Calculations on C-site Co in 4H-SiC (4H polytype, C k site, charge state -1, off-site Co resembling an interstitial-vacancy pair, free-carrier scattering neglected, defect concentration 1×10²⁰ cm⁻³, directionally averaged) with PBEsol (partly with r2SCAN force constants) + T-matrix and Boltzmann transport (remark: the same calculation in r2SCAN missed its lab check on dopants that give free carriers; the defect's scattering is probably a little low; from a small supercell, whose images affect the defect strongly) yield a reduction of the lattice thermal conductivity at 300 K of 69 % and an added thermal resistivity at 300 K of 5.3 m K/kW.